SnPdRh2 (I4/mmm), Va_Pd^{0}, calculated in a cell of 32 atoms | r2SCAN | mean outward shift of the defect site's first shell of neighbours: -0.022 Å | largest shift of a host atom: 0.074 Å
AuAgS2(010) slab (C2/m), 7.2-Å-thick slab | HSE06 (remark: doubtful: it includes the strain energy of another functional's geometry) | surface energy: 1.06 J/m²
Ba4SnF10 (I4/m) | vdW-DF-cx (remark: doubtful) | hole mass (harmonic mean over directions): 5.186 m_e
AuCuF5 (C2/c), Va_Cu^{0}, calculated in a cell of 28 atoms | r2SCAN | net spin moment of the cell: 1 μB | largest spin moment on one atom: 0.794 μB
MgZnO2 (C222), neutral O vacancy (site 1 of 2), 24-atom cell, from the pure elements | PBEsol | formation energy: 4.76 eV
Pd2YSb(10-10) slab (P63/mmc), 11.7-Å-thick slab | r²SCAN+SOC | work function: 3.48 eV
Ti2Se (C2/m), (100) surface, 13.7 Å film | HSE06 | density of states within about 0.2 eV of the Fermi level: 0.494 states/eV per atom
Sr2Mn3As2O2 (I4/mmm), (100) surface, 5.8 Å film | HSE06 | theoretical band gap: 0.00 eV
La3PdSn3Ge2 (P31m) | r²SCAN+D3(BJ)-ATM | density of states within about 0.4 eV of the Fermi level: 0.569 states/eV per atom
Co3Cu (P4/mmm), (110) surface, 3.5 Å film | PBEsol | theoretical band gap: 0.00 eV
MgCa4Te5 (R-3m), Va_Te^{0} (site 1 of 3), calculated in a cell of 30 atoms | HSE06 | theoretical widest gap near the Fermi level: 1.357 eV | theoretical gap between filled and empty levels: 0.949 eV
NiZr4Ge (I422), Sb_Ge, substitution level 1/4 | HSEsol | density of states within about 0.4 eV of the Fermi level: 0.842 states/eV per atom
ZnIrLa(11-20) slab (P-6m2), 10.8-Å-thick slab | LDA | density of states within about 0.2 eV of the Fermi level: 0.487 states/eV per atom
Zn6CdTe7 (R3m), Va_Zn^{0} (site 5 of 6), calculated in a cell of 42 atoms | PBEsol | theoretical gap between filled and empty levels: 0.000 eV
ZrIr4Sn6, (001) film, about 10 Å thick (on the ordered crystal's own axes), with Pb for the outermost Sn | r2SCAN | density of states within about 0.2 eV of the Fermi level: 0.464 states/eV per atom
GaScMg(10-10) slab (P63/mmc), 4.1-Å-thick slab | r2SCAN | mean distance to the nearest neighbour: 2.820 Å | distance between the film's outermost nuclei: 3.039 Å | shortest distance between two atoms: 2.761 Å